Crystal	Space group	System	Functional	Remark	on-site magnetic moment of Re in the -1 charge state, integrated over the PAW sphere [Bohr magnetons]
MgZn3Se4	P-43m	Re on Zn's site, an ordered alloy	r2SCAN	the spin is unsure	3.19